compound & symmetry & system & method & remark & computed smallest direct gap [eV] & experiment \\
\hline
Hf3Ge3N8 & R-3m, no. 166 & - & PBE0 & - & 3.440 & - \\
SiSn & Imm2, no. 44 & at p = 1 GPa & HSE06 & - & 0.660 & - \\
ZnO & P6_3mc, no. 186 & - & GW (G₀W₀@r2SCAN) & - & 2.209 & ZnO (wurtzite, P63mc): band gap 3.4 eV (300 K) \\
CdC2N2Se2 & C2/c, no. 15 & - & GW (G₀W₀@r2SCAN) & - & 4.339 & - \\
berndtite (SnS2) & P-3m1, no. 164 & (10-10) in-plane biaxial strain of -1.6% & r2SCAN+D3(BJ) & - & 2.253 & unstrained SnS2 (CdI2 type (C6), P-3m1): smallest direct gap 2.88 eV (direct transition, optical absorption) \\
Ba3SrTa2O9 & P-3m1, no. 164 & - & HISS & - & 5.928 & - \\
CdHgZn2Te4 & R3m, no. 160 & - & EV93 & - & 0.703 & - \\
M-type LuTaO4 & C2/c, no. 15 & - & optB88-vdW & - & 4.247 & - \\
pyrite-type CdO2 & - & - & r2SCAN+D3(BJ) & - & 1.987 & - \\
Sn2S3Te & P-3m1 & -0.5% biaxial strain in the (0001) plane & DD-r2SCANH & - & 1.389 & - \\
Zn3S2Te & I-4m2, no. 119 & -1.5% uniaxial strain parallel to [001] & r2SCAN-L & - & 1.535 & - \\
Ga2Al4PNAs4 & Cm, no. 8 & +3% shear deformation between [001] and [010] & DSH & - & 1.149 & - \\
Ag2ScF5 & Immm & at 1.5 GPa & HSE12s & - & 3.969 & - \\
Al3PAsSb & C222_1, no. 20 & - & PBE0+SOC & - & 2.384 & - \\
In3GaAlSb5 & R3m, no. 160 & +4.5% shear deformation between [0001] and [1-100] & HSE12s+SOC & doubtful: the gap is so narrow that the bands may be crossed or inverted & 0.096 & - \\
Sr2NaO2Br & R-3m, no. 166 & - & PBEsol & - & 2.374 & - \\